Rb2IrO2F4 (C2/m) was studied in DFT (r2SCAN), where its n-type DOS effective mass equals 19 m0, its conduction band effective density of states Nc at room temperature equals 2e+21 cm^-3, its energy offset of the next same-spin conduction band equals 0.27 eV, its m*_DOS,h equals 20 m0, its effective density of states in the valence band at room temperature equals 2.2e+21 cm^-3 and its separation of the two highest valence bands in the VBM spin channel equals 1.05 eV.
AgBa2O6U (C2/m, no. 12) was studied in DFT (r2SCAN), where its n-type DOS effective mass equals 12 m0, its conduction band effective density of states Nc at room temperature equals 1e+21 cm^-3, its energy offset of the next same-spin conduction band equals 0.86 eV, its mh* equals 1.8 m0, its m*_DOS,h equals 4.9 m0 and its effective density of states in the valence band at room temperature equals 2.8e+20 cm^-3.
Ba2Ac2S5 (Cmce) was studied in r2SCAN+rVV10, where its n-type DOS effective mass equals 1.1 m0, its conduction band effective density of states Nc at room temperature equals 3.1e+19 cm^-3, its energy of the next conduction band above the lowest one equals 0.61 eV, its mh* equals 1.2 m0, its m*_DOS,h equals 2.2 m0 and its effective density of states in the valence band at room temperature equals 8.3e+19 cm^-3.
Within r2SCAN+rVV10, F6H2Pb (C2/c, no. 15) is found to have an n-type DOS effective mass of 0.76 m0, a conduction band effective density of states Nc at room temperature of 1.6e+19 cm^-3, an energy of the next conduction band above the lowest one of 1.56 eV, a mh* of 12 m0, a m*_DOS,h of 14 m0 and an effective density of states in the valence band at room temperature of 1.3e+21 cm^-3.
(NH4)2PuCl6 (Fm-3m) was studied in r2SCAN+rVV10, where its n-type DOS effective mass equals 10 m0, its conduction band effective density of states Nc at room temperature equals 8.3e+20 cm^-3, its energy offset of the next same-spin conduction band equals 0.00 eV, its m*_DOS,h equals 27 m0, its effective density of states in the valence band at room temperature equals 3.5e+21 cm^-3 and its separation of the two highest valence bands in the VBM spin channel equals 0.14 eV.
C9H7NaO7 (P-1, no. 2) was studied in r2SCAN+rVV10, where its n-type DOS effective mass equals 9.6 m0, its conduction band effective density of states Nc at room temperature equals 7.4e+20 cm^-3, its energy of the next conduction band above the lowest one equals 0.12 eV, its mh* equals 2.9 m0, its m*_DOS,h equals 5.0 m0 and its effective density of states in the valence band at room temperature equals 2.8e+20 cm^-3.
Within r2SCAN+rVV10, CdCl2H2S (Cmc21, no. 36) is found to have an n-type DOS effective mass of 0.44 m0, a conduction band effective density of states Nc at room temperature of 7.3e+18 cm^-3, an energy of the next conduction band above the lowest one of 1.14 eV, a mh* of 2.9 m0, a m*_DOS,h of 4.9 m0 and an effective density of states in the valence band at room temperature of 2.7e+20 cm^-3.
Within r2SCAN+rVV10, Rb2S2Se2U (Immm, no. 71) is found to have an n-type DOS effective mass of 6.7 m0, a conduction band effective density of states Nc at room temperature of 4.4e+20 cm^-3, an energy of the next conduction band above the lowest one of 0.05 eV, a mh* of 1.2 m0, a m*_DOS,h of 1.2 m0 and an effective density of states in the valence band at room temperature of 3.3e+19 cm^-3.
Within r2SCAN+rVV10, C11H16O2 (P21) is found to have an n-type DOS effective mass of 7.8 m0, a conduction band effective density of states Nc at room temperature of 5.5e+20 cm^-3, an energy of the next conduction band above the lowest one of 0.15 eV, a mh* of 19 m0, a m*_DOS,h of 15 m0 and an effective density of states in the valence band at room temperature of 1.5e+21 cm^-3.
Within DFT (r2SCAN), CsLa(SeO4)2 (P-3) is found to have an n-type DOS effective mass of 0.74 m0, a conduction band effective density of states Nc at room temperature of 1.6e+19 cm^-3, an energy of the next conduction band above the lowest one of 0.56 eV, a mh* of 5.2 m0, a m*_DOS,h of 8.8 m0 and an effective density of states in the valence band at room temperature of 6.5e+20 cm^-3.
CrF6Rb2Sn (C2/m, no. 12) was studied in r2SCAN+U, where its n-type DOS effective mass equals 4.6 m0, its conduction band effective density of states Nc at room temperature equals 2.5e+20 cm^-3, its energy offset of the next same-spin conduction band equals 0.37 eV, its mh* equals 5.3 m0, its m*_DOS,h equals 6.0 m0 and its effective density of states in the valence band at room temperature equals 3.7e+20 cm^-3.
Within r2SCAN+rVV10, C8H24As6BiN2RbS12 (R-3, no. 148) is found to have an n-type DOS effective mass of 0.84 m0, a conduction band effective density of states Nc at room temperature of 1.9e+19 cm^-3, an energy of the next conduction band above the lowest one of 0.38 eV, a mh* of 5.5 m0, a m*_DOS,h of 9.7 m0 and an effective density of states in the valence band at room temperature of 7.6e+20 cm^-3.
F5GdRa (C2/c, no. 15) was studied in DFT (r2SCAN), where its n-type DOS effective mass equals 32 m0, its conduction band effective density of states Nc at room temperature equals 4.5e+21 cm^-3, its energy offset of the next same-spin conduction band equals 0.00 eV, its separation between Ec↑ and Ec↓ equals 1.00 eV, its mh* equals 16 m0 and its m*_DOS,h equals 9.4 m0.
C6H6N2S (P21/c, no. 14) was studied in r2SCAN+rVV10, where its n-type DOS effective mass equals 18 m0, its conduction band effective density of states Nc at room temperature equals 1.9e+21 cm^-3, its energy of the next conduction band above the lowest one equals 0.00 eV, its mh* equals 8.9 m0, its m*_DOS,h equals 9.3 m0 and its effective density of states in the valence band at room temperature equals 7.1e+20 cm^-3.
Within DFT (r2SCAN), NaBC4N4 (sodium tetracyanidoborate) (Fd-3m, no. 227) is found to have an n-type DOS effective mass of 7.6 m0, a conduction band effective density of states Nc at room temperature of 5.3e+20 cm^-3, an energy of the next conduction band above the lowest one of 0.00 eV, a mh* of 30 m0, a m*_DOS,h of 44 m0 and an effective density of states in the valence band at room temperature of 7.2e+21 cm^-3.
Within r2SCAN+rVV10, BiSbTe4Tl2 (P2/m, no. 10) is found to have an n-type DOS effective mass of 0.13 m0, a conduction band effective density of states Nc at room temperature of 1.2e+18 cm^-3, an energy of the next conduction band above the lowest one of 0.17 eV, a mh* of 0.13 m0, a m*_DOS,h of 0.12 m0 and an effective density of states in the valence band at room temperature of 1e+18 cm^-3.